DFT results

Ni$_{2}$Si (space group Pnma, orthorhombic), (001) surface plane, outer planes as cut: Si/Ni/Ni/Si at depths of 0.0/0.6/1.3/1.9 Å, axes: 5.0 × 3.7 × 7.0 Å / RPBE//rev-vdW-DF2 (remark: not checked against measurements) / work function Φ: 4.82 eV; vs measured: Ni2Si (Pnma): work function 4.94 eV
wurtzite AlN, Sc$_{\mathrm{Al}}$–H$_{\mathrm{i}}$ center, charge +1, Cs symmetry, local vibrational mode: the 2nd highest of 3, a bend or wag of H across its bond to N / DFT-r2SCAN / harmonic frequency: 992 1/cm
gaseous c-C5H10, name: cyclopentane / ωB97X-D3(BJ) / ZPVE: 3.856 eV
amorphous-phase InGaZnO$_{4}$, O atom (bonded to 1 In, 1 Ga and 1 Zn; 1.70 Å from the defect) at interstitial H (charge +1; as a hydroxyl; nearest metals Ga at 2.4 Å, Ga at 2.5 Å, In at 2.5 Å, In at 2.6 Å and Zn at 3.3 Å) / DFT-r2SCAN (remark: such values missed their lab check; a learned potential made the glass; the sign means little, as η is near 1) / ¹⁷O quadrupole coupling C_Q (eQV_zz/h): -4.04 MHz / quadrupolar asymmetry: 0.96
V_O in a-In-Ga-Zn-O (In:Ga:Zn = 4:2:3), 168-atom sample no. 2 / HSE06 (relaxed in HSE06) (remark: a learned potential made the glass; not checked against measurements) / long-range migration enthalpy E$_{m}$ from the ground-state site, q = +2: 1.29 eV
amorphous Al2O3 with 7.2 OH per nm², reaction MoCl5 → MoCl4* + Cl* at a full inhibitor layer of butylphosphonic acid (bound by BuPO3H2 + OH* → PC4H10O3* + H2O; 5.4 per nm²), less one molecule per cell,, 1.11 nm² cell / r2SCAN+rVV10 (remark: an unconfirmed saddle; one patch of a glass that a learned potential made; the reference layer relaxed to a lower form; the slab has a lower form) / Bader net atomic charge of the reacting Al at the saddle point: 2.57 e / Bader net atomic charge of the reacting O at the saddle point: -1.21 e / Bader net atomic charge of the reacting Mo at the saddle point: 2.28 e / Bader net atomic charge of the reacting Cl at the saddle point: -0.76 e
MoSi$_{2}$ (space group I4/mmm, tetragonal), point defect Zn$_{\mathrm{Mo}}$, rich limits set by the pure elements or spontaneous vacancies, ignoring other compounds / RPBE on r2SCAN geometries (remark: not checked against measurements; may not be converged with the cell's size) / dissolution energy of Zn from bulk Zn (Mo-rich): 3.77 eV / dissolution energy of Zn from bulk Zn (Si-rich): 2.39 eV
c-Si, C$_{\mathrm{i}}$–H$_{\mathrm{i}}$ center, charge -1, C1 symmetry, local vibrational mode: the 2nd highest of 6, a bend or wag of H across its bond to C / HSE06 at r2SCAN's lattice / vibrational wavenumber in the harmonic approximation using a cell with 64 sites and a single k point: 1089 1/cm
non-crystalline In–Ga–Zn oxide with [In]:[Ga]:[Zn] = 4:1:1, O atom (bonded to 3 In; 3.09 Å from the defect) at interstitial H (charge -1; as a hydroxyl; nearest metals Ga at 2.5 Å, Zn at 2.7 Å, In at 2.7 Å, Zn at 3.1 Å and In at 3.2 Å) / LAK on r2SCAN geometries (remark: such values missed their lab check; a learned potential made the glass; it may ionize in a larger cell; metals trap two of the electrons, and in HSE06 such forms are almost never as stable as charge +1) / ¹⁷O quadrupole coupling C_Q (eQV_zz/h): 5.33 MHz
ionizing electron–SeH(SiH$_{3}$) collision in the gas phase that yields the SeH cation, a neutral SiH$_{3}$ fragment and 2 free electrons / r2SCAN-D4//ωB97X-D3(BJ) (remark: not checked against measurements) / thermochemical threshold at 0 K: 12.93 eV
pristine Ru(0001), C atom (bonded to H and 2 N, and to Ru of the surface) of intact adsorbed imidazole, coverage 0.99 per nm² / PBEsol ΔSCF on r2SCAN+rVV10 geometries (remark: not checked against measurements) / core-level C 1s binding-energy shift (relative to C bonded to H and 2 N in gaseous imidazole, after adding the adsorbate-free surface's work function): -0.84 eV
the aqueous cleavage of the Ge-O bond of Ge(OH)2F-OSiH3 (a cluster model of SiGe's oxide) by F⁻, 3 further explicit waters, etchant at 1 mol/L, associative path / PBE0-D3(BJ)/SMD//B3LYP-D4 (remark: this method missed its lab check) / Gibbs energy of activation at 25 °C taken as the largest increase from the reactants or any preceding minimum: 54.1 kJ mol⁻¹ / log10 of the Eyring rate constant per bond (s⁻¹) at 25 °C and 1 M etchant: 3.3
initially bare bixbyite In$_{2}$O$_{3}$(111) surface at hydrogen coverage of 6.8 atoms nm⁻², 1.78 nm² cell / r2SCAN+rVV10 (remark: a rebuilt layer, which a real surface needn't reach; electrons probably enter the slab's conduction band, so it's sensitive to the cell and method) / pre-modification mean Bader charge of surface In that becomes bonded to 1 added H: 1.89 e / mean atoms-in-molecules (AIM) Bader charge after the modification for surface In having 1 added H in its coordination shell: 1.71 e / initial mean bond distance to back-bonded O neighbors, intact bonds, for surface In that takes up 1 added H: 2.151 Å / mean bond distance from surface In carrying 1 added H to its back-bonded O neighbours, intact bonds, after modification: 2.241 Å
monoclinic ZrO$_{2}$, Ge$_{\mathrm{Zr}}$–Va$_{\mathrm{O}}$ center, in its lowest form at each charge / DFT-HSE06 (remark: not checked against measurements) / Ω$_{rel}$ at q = 0: 2.9 Å3 / formation energy sensitivity to equibiaxial tensile strain in the (001) plane for the defect with charge 0, ∂E$_{form}$/∂ε: -35 meV/% / strain derivative of the defect formation energy under uniaxial tension along [100], charge state 0: 11 meV/%
the aqueous equilibrium C3H5N2⁺ ⇌ C3H4N2 + H⁺, ligand, in any protonation state: imidazole / r2SCAN-D4/SMD//B3LYP-D4 with no outer waters and a literature proton hydration energy (remark: the same calculation in ωB97M-V/SMD missed its lab check; the method's mean absolute error on like measurements is 3.4 log units) / acid dissociation exponent at 25 °C: 5.9
unsaturated bond on a Ga atom bonded to three N atoms, close to the interface of Si$_{3}$N$_{4}$ on the polar faces of Al$_{0.25}$Ga$_{0.75}$N, 0.6 Å into the Al0.25Ga0.75N from interface 1, the metal face, (0001), of Al0.25Ga0.75N against Si3N4, Fermi level at the VBM of Al0.25Ga0.75N, against H2 molecules / DFT-HSE06 (remark: one site in one model; the defect moves or rebonds away from this site; not checked against measurements) / defect formation energy from the H-passivated site, charge state -1: 3.65 eV